Computed values

r2SCAN+rVV10 predicts that the 121Sb Mössbauer spectrum of Rb2Zn2SbAs [P-6m2] has a δ(Sb) relative to InSb of 1.49 mm/s, a Sb quadrupole coupling constant of 2.13 mm/s, a principal EFG component V_zz at the Sb site of -4.86 ×10²¹ V/m² and an EFG asymmetry (Sb) of 0.00.
r2SCAN+rVV10 gives Pt2GaSe3 [P-3m1, #164] an enthalpy of formation of -0.46 eV per atom.
r2SCAN+rVV10 shifted to the HSE06 gap predicts that PrTbH2Br4 [P-6m2, #187] has a refractive index perpendicular to the c axis at 589 nm of 2.18 and a real part of the refractive index for E ∥ c at 589 nm of 2.08.
r²SCAN gives Ti3TaIr12 [P4/mmm, #123] a reflectance (λ = 450 nm) of 64 %, a reflectance (λ = 550 nm) of 60 %, a reflectance (λ = 633 nm) of 57 % and a reflectance (λ = 650 nm) of 55 %.
r²SCAN predicts that Ca3Pt2Zn4 [C2/m, #12] has a mean atoms-in-molecules (AIM) basin volume for Ca of 14.1 Å³, a mean atoms-in-molecules (AIM) basin volume for Pt of 30.8 Å³ and a mean atoms-in-molecules (AIM) basin volume for Zn of 20.8 Å³.
r²SCAN gives Ca3Ni2Cu2As4 [P-3m1, #164] an ε_2 at 3 eV excluding the intraband (Drude) term of 8.8 and an ε_2 at 5 eV excluding the intraband (Drude) term of 7.5.
r2SCAN+rVV10 gives La6AlTe2 [P-62m, #189] a net magnetic moment μ of 0.16 μ_B/atom.
r²SCAN predicts that Ba4TiRu3O12 [R-3m, #166] has an in-plane (ab) electron effective mass of 5.9 m₀ and an electron effective mass along [001] of 8.8 m₀.
r2SCAN+rVV10 gives K2EuMgSb2 [Pmc21] a mean atoms-in-molecules (AIM) basin volume for K of 23.3 Å³, a mean atoms-in-molecules (AIM) basin volume for Eu of 23.7 Å³, a mean atoms-in-molecules (AIM) basin volume for Mg of 8.6 Å³ and a mean atoms-in-molecules (AIM) basin volume for Sb of 57.8 Å³.
r2SCAN+rVV10 shifted to the HSE06 gap gives AlGeS [R-3m, #166] a calculated excess of the optical onset over the energy gap of 1.30 eV, a direct absorption onset at α = 10 μm⁻¹ of 3.02 eV, a direct absorption coefficient at 589 nm of 0.39 per μm and a photovoltaic efficiency limit of a 0.5 μm film from direct optical transitions of 9.3 %.
r2SCAN shifted to the HSE06 gap gives Sr5Si2N6 [C2/m, #12] a principal index of refraction at λ = 589 nm with vibration direction 24° from c of 2.20, a refractive index at 589 nm in a direction 35° from the a axis of 2.26 and a refractive index for 589 nm light polarised parallel to the b-axis of 2.28.
r²SCAN predicts that SrRuZn3 [C2/m, #12] has a g(E_F) of 0.22 per eV per atom.